Ti3SnB4 in No. 187 by r2SCAN → volume per atom 11 A^3/atom
YHg3 in No. 194 by r2SCAN+rVV10 → max. plasma freq. 5.24 eV, ωp,max/ωp,mid 1.0